Computed values

formula; symmetry; functional; magnetic-ion contribution to the states at the poorer edge of the DMFT gap (0 if there is no gap or a wide band sets it) [%]
NaFe4N4; P1; r2SCAN+DMFT at 600 K with a fixed double counting; 0.00